{"compound": "BaPd2Sb2", "system": "(100) film, about 7 Å thick", "method": "DFT-r2SCAN", "vacuum work function [eV]": 3.77}
{"compound": "Nb₅Pd₄Au(110) surface", "space_group": "P4/mmm, tetragonal", "system": "3.9 Å film", "method": "HISS", "vacuum work function [eV]": 4.09}
{"compound": "NbIr", "system": "(001)-cut slab, about 10 Å thick, with Hf for the outermost Nb", "method": "DFT-r2SCAN", "vacuum work function [eV]": 4.05}
{"compound": "MgCoGa₂(010) surface", "space_group": "P2₁/c, monoclinic", "system": "10.7 Å film", "method": "DFT-r2SCAN", "vacuum work function [eV]": 4.61}
{"compound": "V₅MoMn₄(101) surface", "space_group": "P4/mmm, tetragonal", "system": "11.3 Å film", "method": "DFT-PBEsol", "vacuum work function [eV]": 4.14}
{"compound": "YPtPdIn(110) surface", "space_group": "F4̄3m, cubic", "system": "9.5 Å film", "method": "HSEsol", "vacuum work function [eV]": 3.64}
{"compound": "BaAgCuSb₂", "system": "(100)-cut slab, about 7 Å thick (on the ordered crystal's own axes), with Li for the outermost Cu", "method": "HISS", "vacuum work function [eV]": 4.12}
{"compound": "platinum diselenide (PtSe₂)", "system": "Cl-on-Se substitution (Cl_Se) in a sheet, 12.5% Cl", "method": "DFT (LDA)", "remark": "doubtful", "vacuum work function [eV]": 4.98}
{"compound": "TaPt₂", "system": "(001)-cut slab, about 8 Å thick ({11-20} on the underlying hexagonal axes), with Al for the outermost Ta", "method": "optB88-vdW", "vacuum work function [eV]": 4.82}
{"compound": "Y₂ScGa₆(101̄0) surface", "space_group": "P6/mmm, hexagonal", "system": "12.7 Å film", "method": "DFT-r2SCAN", "vacuum work function [eV]": 4.19}
{"compound": "LaY2Cu", "space_group": "P4/mmm", "system": "(110) surface, 7.4 Å film", "method": "DFT-r2SCAN", "vacuum work function [eV]": 2.99}
{"compound": "In₅Sn₂Bi₄(100) surface", "space_group": "P2/m, monoclinic", "system": "8.3 Å film", "method": "DFT-HSE06", "remark": "doubtful", "vacuum work function [eV]": 3.87}
{"compound": "TaMoTe₄", "space_group": "Pmn2₁, orthorhombic", "system": "atomically thin sheet, 2 layers", "method": "MS-PBEl", "remark": "doubtful", "vacuum work function [eV]": 4.85}
{"compound": "Ba3Mg2", "space_group": "P4/mmm", "system": "(101) surface, 8.4 Å film", "method": "DFT-PBEsol", "vacuum work function [eV]": 2.65}
{"compound": "LaYAl2", "space_group": "P4/mmm", "system": "(110) surface, 20.6 Å film", "method": "DFT-PBEsol", "vacuum work function [eV]": 3.07}
{"compound": "CuNiO₂(100) surface", "space_group": "C2/m, monoclinic", "system": "4.8 Å film", "method": "TASK", "remark": "doubtful", "vacuum work function [eV]": 4.19}
{"compound": "SrMgZn(100) surface", "space_group": "P4/nmm, tetragonal", "system": "9.0 Å film", "method": "DFT-r2SCAN", "vacuum work function [eV]": 2.85}
{"compound": "Co₂ZnAl₃(101) surface", "space_group": "P4/mmm, tetragonal", "system": "10.9 Å film", "method": "N12", "remark": "doubtful", "vacuum work function [eV]": 3.84}
{"compound": "TiRhCu₂(100) surface", "space_group": "I4/mmm, tetragonal", "system": "3.6 Å film", "method": "rMS-RPBEl", "vacuum work function [eV]": 4.04}
{"compound": "Ta₂Ni₃(100) surface", "space_group": "P4/nmm, tetragonal", "system": "7.8 Å film", "method": "DFT-HSE06", "vacuum work function [eV]": 4.12}
{"compound": "Cu₈Sn(001) surface", "space_group": "I4/mmm, tetragonal", "system": "5.6 Å film", "method": "r²SCAN+D3(BJ)", "vacuum work function [eV]": 4.45}
{"compound": "Si₇C(100) surface", "space_group": "I4̄2m, tetragonal", "system": "7.8 Å film", "method": "r²SCAN+rVV10", "vacuum work function [eV]": 4.88}
{"compound": "Sc₄TiIr₅(101) surface", "space_group": "P4/mmm, tetragonal", "system": "12.2 Å film", "method": "DFT (LDA)", "vacuum work function [eV]": 3.04}
{"compound": "Mg₃VRh₄(101̄0) surface", "space_group": "R3̄m, rhombohedral", "system": "6.2 Å film", "method": "DFT-r2SCAN", "vacuum work function [eV]": 4.05}
{"compound": "CsK₂Au₂", "system": "(100)-cut slab, about 10 Å thick (on the ordered crystal's own axes)", "method": "DFT-r2SCAN", "vacuum work function [eV]": 2.10}
{"compound": "MgYAu2", "space_group": "P4/mmm", "system": "(110) surface, 7.2 Å film", "method": "WC", "vacuum work function [eV]": 3.48}
{"compound": "Pt₃In₈Ga(111) surface", "space_group": "Pm3̄m, cubic", "system": "3.7 Å film", "method": "DFT-HSE06", "vacuum work function [eV]": 4.07}
{"compound": "Ir5ZnAl4", "space_group": "P4/mmm", "system": "(110) surface, 8.4 Å film", "method": "GAM", "vacuum work function [eV]": 4.87}
{"compound": "Sc₅IrZn₄(110) surface", "space_group": "P4/mmm, tetragonal", "system": "9.3 Å film", "method": "DFT-r2SCAN", "vacuum work function [eV]": 3.82}
{"compound": "ScZrRuCo(110) surface", "space_group": "F4̄3m, cubic", "system": "4.5 Å film", "method": "DFT-r2SCAN", "vacuum work function [eV]": 3.85}
{"compound": "TiNi₅(010) surface", "space_group": "Cmmm, orthorhombic", "system": "15.8 Å film", "method": "DFT-r2SCAN", "vacuum work function [eV]": 4.55}
{"compound": "TaNi₂Al₅(100) surface", "space_group": "I4/mmm, tetragonal", "system": "9.8 Å film", "method": "DFT-r2SCAN", "vacuum work function [eV]": 4.52}